First-principles data

Task: estimate the r²SCAN result for interstitial P in ScHf6N8 (Fm-3m).
Answer: E_bind (single P interstitial) -2.80 eV, relaxation volume Ω_rel of an interstitial phosphorus atom 6.1 Å^3 and change in the cell's net magnetic moment due to a single phosphorus interstitial 0.00 μ_B

Task: estimate the r²SCAN result for the point defect P_i in ordered NiGe0.25Si0.75 (#11) (remark: with the framework broken).
Answer: E_bind (single P interstitial) -2.26 eV

Q: What does r²SCAN give for the point defect P_i in Mn5GeSi2 (#38)?
A: The E_bind (single P interstitial) is 0.11 eV, the relaxation volume Ω_rel of an interstitial phosphorus atom is 8.6 Å^3 and the change in the cell's net magnetic moment due to a single phosphorus interstitial is -1.3 μ_B.

Task: estimate the r2SCAN+rVV10 result for the point defect P_i in ordered CdTe0.25Se0.75 (#215).
Answer: E_bind (single P interstitial) -2.28 eV, relaxation volume Ω_rel of an interstitial phosphorus atom 27.5 Å^3 and change in the cell's net magnetic moment due to a single phosphorus interstitial 1 μ_B

Task: estimate the r²SCAN result for the point defect P_i in Pd3Te4 (#12) (remark: with one Pd atom pushed out of its site, with the framework broken).
Answer: E_bind (single P interstitial) -1.59 eV

Task: estimate the r2SCAN+rVV10 result for the point defect P_i in Zn2MgTe3 (#9).
Answer: E_bind (single P interstitial) -2.47 eV, relaxation volume Ω_rel of an interstitial phosphorus atom 26.8 Å^3 and change in the cell's net magnetic moment due to a single phosphorus interstitial 1 μ_B

Q: What does r²SCAN give for the point defect P_i in MnP-type iridium monosilicide (#62) (remark: with one Si atom pushed out of its site, with the framework broken)?
A: The E_bind (single P interstitial) is -1.41 eV.

Q: What does r²SCAN give for the point defect P_i in FeThAsN (#129)?
A: The E_bind (single P interstitial) is -1.96 eV, the relaxation volume Ω_rel of an interstitial phosphorus atom is 18.9 Å^3 and the change in the cell's net magnetic moment due to a single phosphorus interstitial is 1 μ_B.

Q: What does r²SCAN give for interstitial P in Pt3Sn2Sb4 (Pm)?
A: The E_bind (single P interstitial) is -1.40 eV, the relaxation volume Ω_rel of an interstitial phosphorus atom is 14.2 Å^3 and the change in the cell's net magnetic moment due to a single phosphorus interstitial is 0.00 μ_B.

Task: estimate the r²SCAN result for the point defect P_i in BiSrO3 (#14) (remark: may include the filling of a band, with the framework broken).
Answer: E_bind (single P interstitial) 4.88 eV

Task: estimate the r²SCAN result for the point defect P_i in L12 hafnium trialuminide (remark: sensitive to the k-mesh, with the framework broken).
Answer: E_bind (single P interstitial) -2.63 eV

Q: What does r²SCAN give for the point defect P_i in ditungsten trinitride (#8) (remark: with the framework broken)?
A: The E_bind (single P interstitial) is -3.11 eV.

Q: What does r²SCAN give for the point defect P_i in Cu4Pd15Sc (#123)?
A: The E_bind (single P interstitial) is 0.72 eV, the relaxation volume Ω_rel of an interstitial phosphorus atom is 21.5 Å^3 and the change in the cell's net magnetic moment due to a single phosphorus interstitial is 0.00 μ_B.

Q: What does r²SCAN give for the point defect P_i in zirconium digermanide (#63) (remark: sensitive to the k-mesh)?
A: The E_bind (single P interstitial) is -3.76 eV.

Task: estimate the r2SCAN+rVV10 result for the point defect P_i in ordered Mg0.25Hg0.75Te (#215).
Answer: E_bind (single P interstitial) -2.19 eV, relaxation volume Ω_rel of an interstitial phosphorus atom -7.5 Å^3 and change in the cell's net magnetic moment due to a single phosphorus interstitial 1 μ_B

Task: estimate the r²SCAN result for the point defect P_i in ordered TiGe0.5Si0.5 (#11).
Answer: E_bind (single P interstitial) -2.63 eV, relaxation volume Ω_rel of an interstitial phosphorus atom 18.0 Å^3 and change in the cell's net magnetic moment due to a single phosphorus interstitial 0.00 μ_B